Computed values

Formula & Symmetry & Case & Method & Remark & Result \\
\hline
BaBi3 & Pm-3m & (311) surface, 4.6 Å film & r2SCAN+SOC & - & calculated VBM–CBM gap 0.00 eV \\
Fe1 Ge1 Mn2 & F$\bar{4}$3m & - & PET-OMat-S (machine-learned potential) & without LO-TO splitting & maximum zone-center phonon frequency (no LO-TO splitting) 259 cm^-1 \\
Ga1 Hf2 N1(10$\bar{1}$0) & P6$_{3}$/mmc & 13.8 Å slab & HSE12 & - & calculated VBM–CBM gap 0.00 eV \\
Ge2 Nb1 Ru3 & P4/mmm & neutral vacant ruthenium site (13-fold site), 24-atom host supercell & PBEsol & - & electronic density of states near the Fermi level (within about 0.4 eV) 0.639 states/eV per atom \\
As1 C2 Ga1 Mn4(11$\bar{2}$0) & P$\bar{6}$m2 & 5.8 Å slab & PBEsol & - & electronic density of states near the Fermi level (within about 0.2 eV) 0.697 states/eV per atom; spin polarization near the Fermi level -30.43 %; largest single-site spin moment (m$_{max}$) 2.114 Bohr magnetons \\
zinc-blende BePo & F-43m & - & LAK & - & m$_{e}$* 0.36 m_e \\
Mg4 Ni1 O5(100) & C2/m & 17.1 Å slab & vdW-DF-cx & - & vacuum work function 3.73 eV \\
Ta2MoAlN2 & P4/nmm & neutral Ta vacancy (site 2 of 2), 48-atom cell, from the pure elements & r²SCAN & doubtful & E$_{form}$ -0.18 eV \\